{"formula": "4H-CSi", "sg": "#186", "case": "+1% equibiaxial strain in (10-10), other strain components zero", "xc": "DFT-PBEsol", "ΔE vs. the undeformed cell [meV/atom]": 3.601, "average of the two in-plane principal stresses (tension taken as positive) [GPa]": 5.549}